Computed values

formula & system & theory & remark & result \\
\hline
(Lu, Nb)-codoped t-HfO2 (P42/nmc) with dopants on 3.12% and 3.12% of cation sites, respectively & fully relaxed, single Hf30LuNbO64 SQS & r²SCAN+rVV10 & this method missed its lab check & mean static relative permittivity at constant strain 73.5; smallest principal static relative permittivity, strain-clamped 17.5; middle principal static relative permittivity at fixed strain 97.3; largest principal low-frequency dielectric constant, clamped (fixed strain) 105.7 \\
rutile TiO2 supercell (8 formula units) containing 1 oxygen vacancy and 1 Pb substituting for Ti & lowest-energy ordering found, stress-free Cm structure, ideal rutile setting with a ≤ b, clamped single-domain response at 0 K & r²SCAN+rVV10 with PBEsol's Born charges and ε∞ & this method missed its lab check; the rutile cell is partly reconstructed; the cell is polar, so this may be a frozen ferroelectric's response; undoped rutile TiO2 comes out much too soft & mean zero-frequency dielectric permittivity ε(0) 53.7; static dielectric constant along a 51.4; b-axis static k value 51.4; static permittivity parallel to the c axis 58.4 \\